compound	symmetry	system	functional	average volume per atom [Å3/atom]
Al5In2P7	No. 119	-	DFT-r2SCAN	22
Ga2In2S3Se	No. 160	+2% biaxial strain in the (0001) plane	HSE06+D3(BJ)	24